H-phase Ti2AlN, under uniaxial strain of -2% in the [1-100] direction by MACE-MPA-0 (machine-learned potential) (remark: without LO-TO splitting) -> highest zone-center phonon frequency 524 cm⁻¹